DFT results

At the HSE06 level, an O vacancy with added Cl near the interface of amorphous SiO2 on amorphous InGaZnO4 (6.4 Å into the amorphous InGaZnO4 from interface 1) (remark: one site in one model; not checked against measurements) shows an energy gain on capture of a free Cl atom (positive if bound) without change of the charge state +1 of 3.71 eV.